DFT results

- CsMnS<sub>3</sub>Th (#63): HSE calculated gap of one spin 2.99 eV
- La3MgAl2O9 (P-3m1): HSE calculated gap of one spin 4.95 eV
- FeLaNaO<sub>4</sub> (#107): HSE calculated gap of one spin 2.54 eV
- rhombohedral CuS<sub>4</sub>Ti<sub>2</sub>: HSE calculated gap of one spin 0.79 eV